Computed values

With B3LYP, we obtain for a bromine substitutional on iodine in β-copper monoiodide [P-3m1, trigonal] (site fraction 1/18) a theoretical widest gap near the Fermi level of 3.320 eV and a theoretical gap between filled and empty levels of 3.320 eV. In experiments on undoped CuI (F-43m), the band gap is 3.1 eV (approximate value).